First-principles data

formula	symmetry	case	theory	result
As2 Ge1 Sb1	Cm	-	HSE06	density of electronic states g(E) within roughly 0.2 eV on either side of the Fermi level 0.323 states/eV per atom; avg. Fermi velocity v<sub>F</sub> 9.613 10⁵ m/s
NbCoRuSi2	I-4m2	on the lattice of NbCoNiSi2	r2SCAN+rVV10	density of electronic states g(E) within roughly 0.2 eV on either side of the Fermi level 0.621 states/eV per atom